Computed values

| formula | symmetry | case | method | result |
|---|---|---|---|---|
| Sr2AlNbO6 | #123 | -1% uniaxial strain parallel to [001] | HSE06 | calculated direct band gap 2.469 eV; strain-induced change in total energy 0.992 meV per atom; uniaxial tensile stress (negative in compression) -2.484 GPa |
| BeCdSiO4 | #82 | at the lattice parameters of BeCdGeO4 | GW (G0W0 from r2SCAN) | calculated direct band gap 5.456 eV |